Formula & Symmetry & System & Functional & Remark & Result & experiment \\
\hline
Mo2Zn (10-10) & #164 & 15.3 Å thick film & DFT (r2SCAN) & - & density of states within about 0.2 eV of the Fermi level 0.675 states/eV per atom & - \\
SrCu2GeS4 & P3221 & - & r2SCAN+SOC & - & calculated widest gap near the Fermi level 1.508 eV; calculated gap between filled and empty levels 1.508 eV & SrCu2GeS4 (trigonal): band gap = 2.8 eV \\
Pd5Sn & - & film, in (110) orientation,, approximately 9 Å thick, {111} in cubic notation, with copper replacing the outermost palladium & DFT (r2SCAN) & - & work function 4.69 eV & - \\
Ti4CuAl & #123 & neutral V_Cu center, 24-site supercell & DFT-PBEsol & doubtful: the average over energy may be far from the value at the Fermi level itself, and can even change the other way & density of states within about 0.4 eV of the Fermi level 0.981 states/eV per atom & - \\
V3Mn & Fm-3m & (110) surface, 6.1 Å film & DFT (r2SCAN) & - & surface energy 3.04 J/m² & - \\
MgInSnBi & #99 & - & MGGAC & - & calculated band gap 0.00 eV & - \\
La2BiFeO6 & R3 & - & r2SCAN+rVV10 & - & largest spin moment on one atom 4.068 μB & - \\
Fe6Co & I4/mmm & (101) surface, 8.3 Å film & DFT-PBEsol & - & work function 4.07 eV & - \\
Cd4Zn4S5Te3 & #156 & neutral V_Zn center (next to 4 Te), 48-site supercell & DFT (r2SCAN) & - & mean outward shift of the defect site's first shell of neighbours -0.225 Å; largest shift of a host atom 0.228 Å & - \\
Ca4GaP & #123 & Al_Ga center, 12.5% Al doping & DFT (r2SCAN) & - & density of states within about 0.4 eV of the Fermi level 0.409 states/eV per atom & - \\
Mg3BN3 & #123 & Si_B center, 1 of 8 replaced & DFT-PBEsol & doubtful & net spin moment of the cell 0.328 μB; largest spin moment on one atom 0.105 μB & - \\
CdZn2S3 & #44 & - & hybrid DFT (HSE06) & - & calculated widest gap near the Fermi level 2.729 eV; calculated gap between filled and empty levels 2.729 eV & - \\
CoSb2F12 & P-1 & - & rVV10 & - & calculated band gap 0.91 eV & - \\
In2GaAl3Sb6 & #6 & As_Sb center (site 4 of 6), 1 of 24 replaced & DFT (r2SCAN) & - & substitution energy -0.40 eV & - \\
CsCNSe (100) & #62 & 4.0 Å thick film & DFT-PBEsol & - & surface energy 0.10 J/m² & - \\
Hf5Mo5Ge6 & #150 & neutral V_Mo center (13-fold site), vs. pure elements, 32 atoms/cell & DFT (r2SCAN) & - & defect formation energy 1.12 eV & - \\
Rb2NaCuF6 & Fm-3m & - & DD-RSH-CAM & - & calculated band gap 8.65 eV & - \\
Cd2Hg5Te7 & #119 & neutral V_Cd center, vs. pure elements, 28 atoms/cell & DFT (r2SCAN) & - & defect formation energy 2.72 eV & - \\
Sc4CTeS & #74 & - & DFT-PBEsol & - & volume 21.5 Å³ per atom & - \\
CoNiInSb & #51 & neutral Co_In center, 32-site supercell & DFT (r2SCAN) & - & density of states within about 0.4 eV of the Fermi level 0.590 states/eV per atom; spin polarisation near the Fermi level -26.20 %; net spin moment of the cell 10.83 μB; largest spin moment on one atom 2.094 μB & - \\
YbPt2 & Fd-3m & neutral Yb vacancy, 24-atom cell, Yb-rich & DFT (r2SCAN) & doubtful & defect formation energy 2.75 eV & - \\
Ti3Pd4In2 (10-10) & #164 & 11.5 Å thick film & MACE-MPA-0 (machine-learned potential) & - & surface energy 1.42 J/m² & - \\
La8P4S3 & C2/m & neutral S vacancy (site 1 of 2), 30-atom cell, from the pure elements & DFT-PBEsol & - & defect formation energy 4.91 eV & - \\
YTi2Ga2 & #139 & - & SCAN+rVV10 & doubtful: it includes the strain energy of another functional's geometry & energy of formation -0.57 eV per atom & - \\